{"compound": "Mo", "space_group": "P63/mmc", "method": "r2SCAN meta-GGA", "density of states within about 0.2 eV of the Fermi energy [states/eV per atom]": 1.188, "average Fermi velocity [10⁵ m/s]": 5.390, "E − E_bcc [meV atom⁻¹]": 485.8}